Computed values

Within r²SCAN, Th2Au in I4/mcm is found to have a density ρ of 13.08 g cm⁻³, an energy above the convex hull of competing phases of -2 meV/atom, an atomization energy per atom of 5.56 eV atom⁻¹ and a density of states at the Fermi level of 1.15 per eV per atom. LiCoSi4 in I4/mcm was studied in phonons alone in PBEsol, at 300 K, where its electron mean free path at room temperature equals 22.3 nm. Li3Ba2F7 (lithium barium fluoride) in No. 113 was studied in r2SCAN, for one domain at 0 K, where its abs(d33) equals 0.0 pC/N. Within r²SCAN, AgTiF5 (silver titanium fluoride) in No. 71 is found to have a density ρ of 3.77 g cm⁻³, an energy above the convex hull of competing phases of 5 meV/atom and an atomization energy per atom of 4.67 eV atom⁻¹.